Simulation summary

YHf7Pd16Sn8 (space group Fm-3m) by DFT (r2SCAN) → volume per atom 18 Å³ per atom
Y3SiS2 (space group Immm) by DFT (r2SCAN) → bulk modulus B0 84 GPa
Y2Mn3RuGe4 (space group P-4m2) by DFT (r2SCAN) → theoretical density 6.87 g/cm^3, energy above the convex hull of competing phases -7 meV/atom, cohesive energy 4.61 eV atom⁻¹, DOS at EF 0.30 per eV per atom
Cr3Ni7(111) (space group C2/m) by DFT (r2SCAN) → work function 4.0 eV